Calculated properties

BaHfCl₆ (space group P4₂/m, tetragonal) | r2SCAN+rVV10 | formation enthalpy -2.50 eV per atom
KZnAs (space group P63/mmc) | DFT-PBE | formation enthalpy -0.48 eV per atom
Fe₂Co₂RhIr₃ (space group P4mm, tetragonal) | DFT (r2SCAN) | formation enthalpy -0.07 eV per atom
YCo (space group R-3m) | DFT (r2SCAN) | formation enthalpy -0.12 eV per atom
BaCuO₂ (barium cuprate) (space group Cmcm, orthorhombic) | r2SCAN+rVV10 | formation enthalpy -1.89 eV per atom
LiNi₂O₄ (space group Imma, orthorhombic) | r2SCAN+U | formation enthalpy -1.11 eV per atom
Cs2MgPb4 (space group Imm2) | DFT-PBE | formation enthalpy -0.14 eV per atom
Fe₃Co₃Si₂ (space group P4₂/mcm, tetragonal) | r2SCAN+rVV10 | formation enthalpy -0.40 eV per atom
Nb₃Mn₂FeB₄ (space group Pmmn, orthorhombic) | DFT (r2SCAN) | formation enthalpy -0.56 eV per atom
RaPt (space group Fm-3m) | DFT (r2SCAN) | formation enthalpy -0.64 eV per atom
MoO₂Br₂ (molybdenum dibromide dioxide) (space group Cc, monoclinic) | r2SCAN+rVV10 | formation enthalpy -1.42 eV per atom; vs experimental value: MoO2Br2 (phase not stated): formation enthalpy -150.4 kcal/mol (298 K)
Ra2TiMoO6 (space group I4/mmm) | r2SCAN+U | formation enthalpy -2.90 eV per atom
Fe₆SiP₂ (space group P-62m, hexagonal) | DFT-PBE | formation enthalpy -0.39 eV per atom
Li₅CuO₄ (space group C2/m, monoclinic) | DFT (r2SCAN) | formation enthalpy -1.72 eV per atom
Cs₂BiClF₄ (space group P4/mmm, tetragonal) | DFT (r2SCAN) | formation enthalpy -2.61 eV per atom
GdH2 (space group Fm-3m) | DFT (r2SCAN) | formation enthalpy -0.74 eV per atom; vs experimental value: formation enthalpy -46.9 kcal/mol (from dissociation pressures)